First-principles data

Compound & System & Theory & Remark & ¹⁷O quadrupolar coupling constant C_Q [MHz] & Asymmetry η_Q of the quadrupole coupling tensor \\
\hline
a-InGaZnO4 model prepared by cooling at 270 K/ps & O atom (bonded to 4 In at 2.07 to 2.28 Å), pristine structure from quench run 7 & r2SCAN & such values missed their lab check; a learned potential made the glass & 2.71 & 0.70 \\